Simulation summary

non-spin-polarized r²SCAN+rVV10//rev-vdW-DF2 predicts that the reaction ZrI4* + AlH2* → AlH2I* + ZrI3* on D023-ZrAl3(110) (remark: the same calculation in rev-vdW-DF2 missed its lab check; these minima needn't be the lowest) has a forward barrier from the local minimum just before the transition state of 0.517 eV and a reverse barrier from the local minimum just after the transition state of 0.114 eV.
non-spin-polarized r²SCAN+rVV10//rev-vdW-DF2 in VASP predicts that the reaction CHCHCHC* → CCHCHC* + H* on C54-TiSi2(131) (remark: the same calculation in rev-vdW-DF2 missed its lab check; these minima needn't be the lowest) has a forward barrier from the local minimum just before the transition state of 0.545 eV and a reverse barrier from the local minimum just after the transition state of 0.485 eV.
non-spin-polarized r²SCAN+rVV10//rev-vdW-DF2 in VASP predicts that cyclo[C(O)CCCHCHCH]* → CCCHCHCHCO* on Ir(100) (remark: the same calculation in rev-vdW-DF2 missed its lab check; these minima needn't be the lowest) has a forward barrier from the local minimum just before the transition state of 0.780 eV and a reverse barrier from the local minimum just after the transition state of 0.374 eV.
non-spin-polarized r²SCAN+rVV10//rev-vdW-DF2 in VASP gives the reaction Al(C2H5)Cl* → AlCl* + C2H5* on NiAl(100) (remark: the same calculation in rev-vdW-DF2 missed its lab check; these minima needn't be the lowest) a forward barrier from the local minimum just before the transition state of 0.206 eV and a reverse barrier from the local minimum just after the transition state of 0.919 eV.